| Compound | Space group | Case | Functional | Remark | Result |
|---|---|---|---|---|---|
| C₄H₉NO₄Se | Pc, No. 7 | at 1.5 GPa | rVV10 | doubtful | electron band mass 1.96 m₀ |
| InAl₂GaP₃Sb | Ima2, No. 46 | - | AK13 | - | calculated electronic band gap 1.44 eV |
| BiSbO₂Se | Cmmm, No. 65 | -1.5% biaxial strain in the (001) plane | r2SCAN | - | lattice parameter along the a axis 5.323 Å; b 11.98 Å; cell parameter along the c axis 5.478 Å; density 8.400 g/cm3; mean NN distance 2.425 Å; shortest Bi–X distance (X in the first shell) 2.354 Å |
| Mg3ZnS3Te | Pm | - | HSE06 | - | photon energy at which the absorption coefficient reaches 10 μm⁻¹ 4.380 eV; reflectance R at λ = 589 nm 14.21 %; real part of the complex refractive index at 589 nm 2.210; Im(ñ) at 589 nm 0.000; real part of the complex refractive index at 193 nm 2.700; Im(ñ) at 193 nm 1.304 |
| TiRu₃ | I4/mmm, No. 139 | - | LDA | - | volume per atom 13.6 Å3/atom |
| OsIn₃ | P4₂/mnm, No. 136 | - | PET-OMAD-S (machine-learned potential) | - | volume per atom 22.2 Å3/atom |
| BaCuSO6 | P312 | - | MACE-MPA-0 (machine-learned potential) | - | lowest optical-branch frequency at the BZ center (negative for an imaginary mode) 82.03 cm⁻¹ |
| V₄AuAlB₂ | P6̄m2, No. 187 | - | OFR2 | - | D(E) averaged from about 0.2 eV below to about 0.2 eV above E_F 0.459 states/eV per atom |